First-principles data

According to r²SCAN, the (100) surface of Ti5Pd (space group Cmmm, orthorhombic) (d_slab = 4.4 Å) has a density of states within about 0.2 eV of the Fermi level of 1.870 states/eV per atom.
According to r2SCAN+D3(BJ), the (110) surface of Ti3AlO (space group Cmcm) (5.8 Å film) has a density of states within about 0.2 eV of the Fermi level of 0.952 states/eV per atom.
At the vdW-DF-C09 level, LaNiAu2 (space group Cmcm) shows a density of states within about 0.2 eV of the Fermi level of 0.540 states/eV per atom.
According to r2SCAN+D3(BJ), HfZrTaS6 (space group Cm) has a density of states within about 0.2 eV of the Fermi level of 0.313 states/eV per atom.
At the HSEsol level, the (11-20) surface of BaLa2Co (space group R3m, rhombohedral) (d_slab = 6.1 Å) shows a density of states within about 0.2 eV of the Fermi level of 0.895 states/eV per atom.
At the HSE03 level, Hf3RhS6 (space group R-3, rhombohedral) shows a density of states within about 0.2 eV of the Fermi level of 0.453 states/eV per atom.
At the PBEsol level, a (010) thin film of TiSi (roughly 8 Å in thickness, outermost Ti sites occupied by Ta) shows a density of states within about 0.2 eV of the Fermi level of 0.708 states/eV per atom.
According to HSE06, the (001) surface of MoPd12 (space group Im-3, cubic) (d_slab = 7.3 Å) has a density of states within about 0.2 eV of the Fermi level of 0.499 states/eV per atom.
According to r²SCAN, the (010) surface of IrAl3 (space group Pnma, orthorhombic) (d_slab = 11.5 Å) (remark: doubtful) has a density of states within about 0.2 eV of the Fermi level of 0.421 states/eV per atom.
At the PBEsol level, the (11-20) surface of BaScIrO6 (space group P312, trigonal) (d_slab = 8.0 Å) shows a density of states within about 0.2 eV of the Fermi level of 0.444 states/eV per atom, a spin polarisation near the Fermi level of 59.45 % and a largest spin moment on one atom of 0.908 μB.
According to HSE06, the (110) surface of MnPd2In (space group Fm-3m) (6.7 Å film) has a density of states within about 0.2 eV of the Fermi level of 0.407 states/eV per atom and a largest spin moment on one atom of 4.621 μB.
According to PBEsol, a (10-10) thin film of Mn2Ge (roughly 14 Å in thickness, outermost Mn sites occupied by Fe) has a density of states within about 0.2 eV of the Fermi level of 1.019 states/eV per atom, a spin polarisation near the Fermi level of -22.31 % and a largest spin moment on one atom of 2.472 μB.
At the r²SCAN level, the (001) surface of Ca5Au2 (space group C2/c, monoclinic) (d_slab = 7.6 Å) shows a density of states within about 0.2 eV of the Fermi level of 0.702 states/eV per atom.
According to PBEsol, the (101) surface of Ta2Nb2Ru (space group I4/mmm, tetragonal) (d_slab = 9.4 Å) has a density of states within about 0.2 eV of the Fermi level of 0.735 states/eV per atom.
At the PBEsol level, the (100) surface of PtSi2 (space group Pnnm) (11.3 Å film) shows a density of states within about 0.2 eV of the Fermi level of 0.527 states/eV per atom.
According to HISS, the (0001) surface of Rh2NiAl4 (space group R-3m, rhombohedral) (d_slab = 13.3 Å) has a density of states within about 0.2 eV of the Fermi level of 0.248 states/eV per atom.